At the PBEsol+DMFT level, MnSnSb₂O₈ in Cmmm, #65 (remark: not the ground state) shows a maximum dynamically screened moment of a d shell in the paramagnetic state of 4.806 μ_B and a largest unscreened (instantaneous) d-shell local moment of 4.826 μ_B.
At the PBEsol+DMFT level, the Crᵢ× defect in Cr₂Ta₂C₃ in P-1, #2 (periodic cell with 35 atoms) shows a maximum dynamically screened moment of a d shell in the paramagnetic state of 0.320 μ_B and a largest unscreened (instantaneous) d-shell local moment of 1.923 μ_B.